Relaxed structures from a DFT study of the gas-phase reaction Mo(MeCp)(CO)(NO) + Si(OH)(CH3)(OSiH3)2 → MoH(OSi(CH3)(OSiH3)2)(MeCp)(CO)(NO); second reactant: a molecular model of a silanol beside a methyl, surface modeled: a low-k organosilicate

They can include metastable forms and fragments. Learned potentials proposed many of the starting structures.

A free molecule (8 C, 17 H, 1 Mo, 1 N, 5 O and 3 Si atoms, singlet), relaxed in ωB97X-D3(BJ):
35
pbc="F F F"
Mo 1.567 -0.118 0.119
C -0.245 2.615 1.26
H -0.176 3.024 0.244
H -1.194 2.069 1.35
H -0.251 3.448 1.981
C 0.91 1.709 1.549
C 2.262 1.917 1.157
H 2.637 2.773 0.597
C 3.04 0.83 1.657
H 4.119 0.718 1.561
C 2.165 -0.065 2.332
H 2.451 -0.994 2.826
C 0.845 0.476 2.256
H -0.057 0.033 2.676
C -2.698 1.166 -1.672
H -3.699 0.71 -1.708
H -2.758 2.084 -1.067
H -2.412 1.452 -2.696
Si -1.459 -0.01 -0.958
O 0.001 0.658 -0.934
O -1.942 -0.432 0.559
Si -2.416 -1.76 1.386
H -1.495 -1.962 2.537
H -2.414 -2.975 0.537
H -3.784 -1.534 1.923
O -1.471 -1.412 -1.822
Si -0.608 -2.03 -3.062
H -0.256 -0.963 -4.039
H -1.425 -3.064 -3.743
H 0.653 -2.651 -2.58
C 2.29 -0.147 -1.83
O 2.724 -0.177 -2.877
H 3.15 -0.638 -0.175
N 1.105 -1.821 0.203
O 0.842 -2.931 0.454

The reactants' complex (8 C, 17 H, 1 Mo, 1 N, 5 O and 3 Si atoms, singlet), relaxed in ωB97X-D3(BJ):
35
pbc="F F F"
Mo -0.157 -0.409 -2.155
C -2.594 -0.166 0.21
H -3.304 0.517 0.704
H -1.893 -0.541 0.968
H -3.163 -1.018 -0.191
C -1.872 0.558 -0.89
C -2.252 0.59 -2.264
H -3.115 0.081 -2.693
C -1.352 1.463 -2.961
H -1.384 1.703 -4.024
C -0.408 1.945 -2.028
H 0.432 2.605 -2.245
C -0.713 1.382 -0.749
H -0.186 1.585 0.183
C -0.233 -1.38 -3.922
O -0.283 -1.94 -4.914
N 0.002 -1.968 -1.325
O 0.097 -2.975 -0.72
C 2.643 -0.959 3.136
H 2.198 -1.067 4.137
H 3.095 -1.923 2.856
H 3.445 -0.207 3.191
Si 1.36 -0.458 1.904
O 0.112 -1.526 1.85
H 0.173 -2.274 1.243
O 2.047 -0.265 0.456
Si 2.118 -0.137 -1.187
H 1.387 -0.259 -2.908
H 2.701 1.208 -1.45
H 3.104 -1.169 -1.597
O 0.676 0.963 2.359
Si -0.42 1.401 3.496
H -1.775 1.48 2.893
H -0.438 0.42 4.613
H -0.049 2.739 4.02
